DFT results

At the r²SCAN+rVV10 level, the reaction MoF6 → MoF5* + F* on hydroxylated (-111) surface of monoclinic HfO2 with terminal and bridging OH coverages of 2.3 and 2.3 nm⁻², respectively (1.31 nm² supercell) (remark: this method missed its lab check on barriers; a higher saddle may lie on the way; an unconfirmed saddle; includes a rearrangement of the surface; other bonds change too; the adsorbed and transition states count from slightly different forms of the surface; the adsorbed molecule has a nearly broken bond) shows a transition-state energy relative to the adsorbed state of 0.99 eV. According to RPBE//r²SCAN+rVV10, the reaction Ru(cymene)(chd) → Ru(cymene)* + chd* (Ru(cymene)(chd) = (1,3-cyclohexadiene)(p-cymene)ruthenium) on clean (110) facet of Mo (1.12 nm² supercell) (remark: r2SCAN+rVV10 missed its lab check on barriers; a higher saddle may lie on the way; crowded by its periodic images; the adsorbed molecule has a nearly broken bond) has a transition-state energy relative to the adsorbed state of 2.13 eV. At the r²SCAN+rVV10 level, the reaction N-H* + Ru(tmm)(CO)3 → N-Ru(CO)3(tmm·H)* (Ru(tmm)(CO)3 = tricarbonyl(trimethylenemethane)ruthenium) on α-cristobalite SiO2(101) with 4.9 NH2 per nm² (1.63 nm² cell) (remark: this method missed its lab check on barriers; a lower path may exist; the slab has a lower form; the surface is metastable, as it has a lower form) shows a transition-state energy relative to the adsorbed state of 1.11 eV and a TS energy relative to separated reactants of 0.54 eV. At the r²SCAN+rVV10 level, the reaction Co(C5H5)* + H2 → CoH* + CpH on TiN(111), with a full layer of O in the places of the next N, and H on one O in three, carrying the product of O-H* + CoCp2 → O-Co(C5H5)* + CpH (0.93 nm² supercell) (remark: not checked against measurements; the precursor's own reaction is doubtful; the reference surface isn't in its lowest form) shows a transition-state energy relative to the adsorbed state of 0.69 eV, a TS energy relative to separated reactants of 0.60 eV, a maximum barrier from a local minimum on the reaction path of 0.82 eV, an E(adsorbed products) − E(separated reactants) of 0.36 eV, an energy of the separated products relative to the separated reactants of 1.64 eV and an overall reaction energy, separated reactants to separated products (annealed surface) of 1.39 eV.